First-principles data

HSE06 hybrid DFT predicts that La3AcH8 in Pm-3m has a calculated band gap of 0.00 eV.

r²SCAN+rVV10 predicts that AgIrTe2 in R-3m has a shear modulus of 17.8 GPa, a Young's modulus of 49.6 GPa, a Poisson ratio of 0.39, a density of 8.46 g/cm³, a hydrostatic bulk modulus of 75.6 GPa and a universal anisotropy index of 13.

r2SCAN meta-GGA gives Sr2Rh2Al in Immm (remark: metallic, and in good metals electrons carry most of the heat) a bulk over shear modulus of 2.17, a longitudinal sound speed of 4.04 km/s, a transverse sound speed of 2.15 km/s, a mean sound speed of 2.41 km/s, a Debye temperature of 252 K and a minimum lattice thermal conductivity of 0.57 W/(m K).

r2SCAN meta-GGA predicts that KSrNb2O6F in Immm has an electron density of states mass of 1.6 m_e, an effective density of conduction states at 300 K of 4.9e+19 per cm³, a distance to the next conduction band of 0.02 eV, a hole mass of 1.5 m_e, a hole density of states mass of 2.6 m_e and an effective density of valence states at 300 K of 1.1e+20 per cm³.

r²SCAN+rVV10 gives orthorhombic Ba-Ca-Zn-Bi compound BaCaZnBi2 in Cmc21 a bulk over shear modulus of 1.59, a longitudinal sound speed of 3.18 km/s, a transverse sound speed of 1.86 km/s, a mean sound speed of 2.06 km/s, a Debye temperature of 192 K and a minimum lattice thermal conductivity of 0.38 W/(m K).

r2SCAN meta-GGA predicts that cubic Cu-Al compound Cu3Al in Pm-3n has a mean Bader basin volume (Cu) of 13.9 Å³ and a mean Bader basin volume (Al) of 7.3 Å³.

r2SCAN meta-GGA gives Sc6HfIn in P4/mmm an interband ε2 (3 eV) of 12 and an interband ε2 (5 eV) of 6.6.

r²SCAN+rVV10 predicts that rhombohedral K3Tl4InI8 (potassium thallium indium iodide) in R-3m has an energy above hull of 22 meV/atom, a cohesive energy of 2.69 eV/atom, a density of 5.06 g/cm³ and a formation energy with spin-orbit coupling of -0.990 eV/atom.

r²SCAN shifted to the HSE06 gap + spin-orbit coupling predicts that gamma-lead tetragermanate has a refractive index at long wavelengths of 1.89, an electronic permittivity of 3.57, a refractive index at 589 nm of 1.93, a birefringence at long wavelengths of 0.059, a birefringence at 589 nm of 0.064 and a Abbe number of 35. In experiments on PbGe4O9 (otjisumeite), the refractive index is 1.943 (single crystal, at 589 nm, greatest principal value).

r²SCAN+rVV10 shifted to the HSE06 gap gives monoclinic Ba6Si2HBr3 in C2/m a refractive index at 589 nm (at 4° from a) of 2.01, a refractive index at 589 nm (along b) of 2.43 and a refractive index at 589 nm (nearly perpendicular to the ab plane) of 2.69.

r2SCAN meta-GGA predicts that hexagonal Tm-Cu-Al compound TmCuAl in P-62m has a permittivity at 633 nm (ε1) of -2.0 and a permittivity at 633 nm (ε2) of 18.

r2SCAN meta-GGA predicts that orthorhombic Co-Ni-Pt compound Co6NiPt5 in Immm has a magnetisation of 1.12 T and a spin polarisation at Fermi level of -53 %.